DFT results

At the r2SCAN level, substitutional In on Si site 2 of plane 2, with 4 Si nearest neighbors, in wide sample 4 of an amorphous Ti0.50Si0.50 contact to Si shows a volume change on adding the dopant of 6.22 Å3, a post-dopant-removal residual energy of 0.00056 eV and a magnitude of the residual volume change after removing the dopant of 0.24 Å3.

According to r2SCAN, substitutional Ga on Si site 2 (2 Ge and 2 Si neighbors) in layer 2 of the a-Ti0.50(Si,Ge)0.50/Si0.5Ge0.5 interface (sample 3) has a volume change on adding the dopant of -4.84 Å3, a post-dopant-removal residual energy of 0.0025 eV and a magnitude of the residual volume change after removing the dopant of 0.79 Å3.

At the r2SCAN level, B in a void of the film (site 1, with 2 Ti and 4 Si as neighbours) at a contact of amorphous Ti0.50Si0.50 on Si, wide sample 8 shows a volume change on adding the dopant of 4.91 Å3, a post-dopant-removal residual energy of 0.0023 eV and a magnitude of the residual volume change after removing the dopant of 0.0091 Å3.

At the r2SCAN level, substitutional S on Si site 10, coordinated by 5 Ti and 3 Si, on the film side of the interface between Si and amorphous Ti0.50Si0.50 (wide sample 6) shows a volume change on adding the dopant of 4.57 Å3, a post-dopant-removal residual energy of 0.00076 eV and a magnitude of the residual volume change after removing the dopant of 0.10 Å3.

At the r2SCAN level, substitutional B on Si site 1 (2 Ge and 2 Si neighbors) in layer 4 of the a-Ti0.50(Si,Ge)0.50/Si0.5Ge0.5 interface (sample 1) shows a volume change on adding the dopant of -11.1 Å3, a post-dopant-removal residual energy of 0.00072 eV and a magnitude of the residual volume change after removing the dopant of 0.080 Å3.

At the r2SCAN level, P for Si in plane 3 (site 1, with 3 Ge and 1 Si as neighbours) at a contact of amorphous Ti0.50(Si,Ge)0.50 on Si0.5Ge0.5, sample 7 shows a volume change on adding the dopant of -0.101 Å3, a post-dopant-removal residual energy of 0.00010 eV and a magnitude of the residual volume change after removing the dopant of 0.042 Å3.

At the r2SCAN level, a-Ti0.50Si0.50/Si interface model 14 with As_Si in plane 4 (site 4, 4 Si in the first shell) shows a volume change on adding the dopant of 3.57 Å3, a post-dopant-removal residual energy of 0.00033 eV and a magnitude of the residual volume change after removing the dopant of 0.082 Å3.